DFT results

diamond cubic Si (Fd$\bar{3}$m), Se-S pair (Se$_{\mathrm{Si}}$–S$_{\mathrm{Si}}$), most stable geometry for each charge state; DFT-HSE06; relaxation volume (charge +1, Fermi level at the valence band top) 4.7 Å³; relaxation volume (charge +1, Fermi level at the conduction band bottom) 1.9 Å³; slope of the formation energy with tensile biaxial strain in the (001) plane (charge +1, Fermi level at the valence band top) -36 meV/%; slope of the formation energy with tensile strain under uniaxial stress along [110] (charge +1, Fermi level at the valence band top, minimum over orientations) -59 meV/%; slope of the formation energy with tensile strain under uniaxial stress along [110] (charge +1, Fermi level at the valence band top, maximum over orientations) 25 meV/%